trigonal MoReS3Se in P3m1 by LDA (remark: doubtful: it includes the strain energy of another functional's geometry) -> E_form -0.70 eV atom⁻¹
orthorhombic Mg2ZnCo2O5 in Imm2 by HSE -> E_form -1.99 eV atom⁻¹